First-principles data

Calculations on AlScY4O9 (space group P21/c, No. 14) with r2SCAN yield an electron effective mass of 0.61 electron masses. Calculations on KRbSn2SO2 (space group C2/m) with HSE06 yield an electron effective mass of 0.18 electron masses.